Formula, Symmetry, Theory, Remark, Top optical phonon [cm-1]
Sc4Ru3Fe, I4/mmm, MACE-MPA-0 (machine-learned potential), without LO-TO splitting, 255